First-principles data

With r2SCAN, we obtain for a freestanding (110) thin film (t = 0.73 nm) of metallic silver (Fm3̄m, #225) (5-atomic-layer film with current flowing along [11̄0] at 300 K) (remark: not checked against measurements) a ballistic conductance per unit width of 8.90 G₀/nm, a ballistic conductance per unit cross-sectional area of 0.950 ×10¹⁵ S/m², a ratio of ballistic conductance per cross-sectional area to that of the bulk of 1.05 and a ratio of electrical conductivity to that of the bulk for a common constant relaxation time of 1.04.
Calculations on Ti-site Pd at the energy barrier top for 1/3[1̄21̄0] shear on (101̄0) in titanium (P6₃/mmc, #194) with r2SCAN (remark: this method probably overstates the magnetism) yield a shortest interatomic distance from Pd at the site adjacent to the fault plane (closest site) of 2.514 angstrom and a shortest bond length of Pd in the bulk-like region away from the fault of 2.835 angstrom.
Calculations on Al1 Ir1 (Pm3̄m, #221) with RPBE on rescaled r2SCAN geometries (remark: not checked against measurements) yield an area-normalized bulk ballistic conductance G_bal/A along [12̄1] at 300 K of 0.326 ×10¹⁵ S/m².
With CCSD(T)//ωB97X-D3(BJ), we obtain for the gas-phase ion-pair formation e⁻ + AlH(OMe) → AlH⁺ + OCH3⁻ + e⁻ (remark: not checked against measurements) a thermodynamic threshold (T = 0 K) of 10.19 eV.
With PBEsol + Boltzmann transport with a constant mean free path, we obtain for Ir2ZnB2 (I4/mmm) (r2SCAN structure) (remark: the same calculation in r2SCAN missed its lab check; so anisotropic that a polycrystal's value can lie far from the mean) a 295 K Hall concentration (unsigned, from the mean Hall coefficient) of 1.04 ×10²² cm⁻³ and a Hall-effect mobility at 295 K per nm of carrier mean free path of 1.76 cm2/V·s.
Calculations on O atoms dispersed at random in the lattice interstices of nickel monosilicide (Pnma, #62) (N_defects/N_sites = 3.1/100, static ions, directional average) with PBEsol + Kubo-Greenwood (remark: not checked against measurements; a cell changed shape, which a film might not allow) yield a residual (zero-temperature) resistivity of 53.2 micro-ohm cm and a concentration-normalised residual resistivity of the defects of 17 μΩ cm per % of sites.
Calculations on SiHCH3 adsorbed on Si-terminated Mo3Si(110) with rev-vdW-DF2 (remark: some starts fell apart, so it may be short-lived) yield an adsorbate net charge from Bader charge analysis of -0.11 e, a ΔΦ upon adsorption (1 adsorbate per 1.35 nm²) of -0.37 eV and a highest-frequency harmonic mode of the adsorbate of 3041 1/cm.
Calculations on ZrO₂:(Ca,Mo) in the polar Pca2₁ phase, on 3.12% and 3.12% of cation sites respectively (unstressed, one Zr₃₀CaMoO₆₄ SQS, +P to −P along the lowest unconstrained path located, 32 f.u. switched) with PBEsol (remark: not checked against measurements) yield a ferroelectric switching barrier of 19.1 meV per formula unit.
With PBEsol, we obtain for a 5-atom Rh cluster on TiN(111), with a full layer of O in the places of the next N, and H on one O in three (most stable configuration found, no reaction with the surface) (remark: the same calculation in r2SCAN+rVV10 missed its lab check; a larger cell may hold a lower, longer shape; rests on an intact structure that is metastable against reacting with the surface; a cluster reacted with the surface in this method; its magnetic state differs between methods; an idealized termination; the flat form isn't level) an E_b = [n E_adatom/slab − E_cluster/slab − (n − 1) E_slab]/n of 1.45 eV, an adatom detachment energy (one atom, final state an isolated adatom) of 2.39 eV, an energy per atom above the bulk-metal reference of 2.72 eV, an energy released per atom on forming the adsorbed cluster from free gas-phase atoms (positive if exothermic) of 3.96 eV and an energy required to break up into separate 3- and 2-atom clusters on the surface of 4.02 eV.
With ωB97M-V//ωB97X-D3(BJ), we obtain for the electron-attachment-induced cleavage of vapor-phase HfClBr into neutral HfCl and the atomic bromine anion (remark: not checked against measurements; spin-contaminated) a thermodynamic threshold (T = 0 K) of 1.26 eV.
With r2SCAN, we obtain for the P-C pair (P(Si)–C(Si)) in beta-trisilicon tetranitride (charge 0, C1 symmetry, local vibrational mode: the highest of 4, mainly a stretch of N-P) a fraction of the mode's kinetic energy on one N atom 1.54 Å from the defect P atom of 0.76, a proportion of the vibrational mode's kinetic energy localised on the phosphorus of the defect of 0.16 and a mode KE fraction on one nearby Si of 0.03.
With HSE06, we obtain for C at an interstitial site in c-elemental silicon (charge -1, spin 1/2, about Cs symmetry, nucleus: C with 3 Si at 1.76 to 1.81 Å, part of the defect, 1.76 Å from the atom with the most spin) (remark: rough, as it's sensitive to the k-mesh) a smallest-magnitude principal value of the ¹³C hyperfine tensor of 2.40 MHz, an intermediate-magnitude principal value of the ¹³C hyperfine tensor of 3.16 MHz, a largest-magnitude principal value of the ¹³C hyperfine tensor of 8.77 MHz and a core polarisation term of the ¹³C isotropic HFCC of -0.99 MHz.
With RPBE on rescaled r2SCAN geometries, we obtain for a free-standing 4.01 nm thick (111) film of Al3Sc (Pm-3m) (17 atomic layers, 300 K, current along [10-1]) (remark: not checked against measurements) a ballistic conductance per unit width of 21.3 G₀/nm, a ballistic conductance per unit cross-sectional area of 0.406 ×10¹⁵ S/m², a ratio of ballistic conductance per cross-sectional area to that of the bulk of 0.724 and a ratio of electrical conductivity to that of the bulk for a common constant relaxation time of 0.521.
With ωB97M-V/SMD//B3LYP-D4 with no outer waters, we obtain for the [Ta(C₂H₆O₇P₂)(OH)₃(H₂O)] species in an aqueous medium (octahedral, singlet, ligand bound by 2 phosphoryl O, protonated at alcohol O and phosphoryl O ×2; ligand, in any protonation state: 1-hydroxyethane-1,1-diphosphonate) a Wiberg bond order from Ta to the ligand's phosphoryl O of 0.56, a WBI_min(Ta–OH) of 0.95, a maximum Ta–OH Wiberg bond index of 1.05 and a Ta–OH2 Wiberg bond index of 0.33.
With RPBE on r2SCAN+rVV10 geometries, we obtain for one Pd adatom on unsupported graphene with a tri-vacancy (remark: the same calculation in r2SCAN+rVV10 missed its lab check) a binding energy at the global-minimum site with respect to the free atom, positive if bound of 4.40 eV and a most favourable site energy, adatom on the perfect sheet taken as zero of -3.75 eV.
With r2SCAN on HSE06 geometries, we obtain for Na on Ga's site in beta-Ga2O3 (C2/m) (charge -1, spin 1/2, on the Ga site with 6 O at a mean 2.00 Å, about C1 symmetry) an integrated spin density summed over all Ga sites of -0.02 electrons, an integrated spin density summed over all Na sites of 0.00 electrons and an integrated spin density summed over all O sites of 1.02 electrons.